First-principles data

At the PET-OMat-S (machine-learned potential) level, InBNSb (R3m) shows a G_H of 43.39 GPa, a Hill-averaged Young's modulus of 110.8 GPa, a stiffness matrix element C11 of 158.0 GPa, a stiffness matrix element C12 of 52.34 GPa, a stiffness matrix element C13 of 35.88 GPa and a stiffness matrix element C33 of 182.3 GPa. According to LDA, AlIn2N3 (Cc) has a cell volume per atom of 13.3 Å3/atom.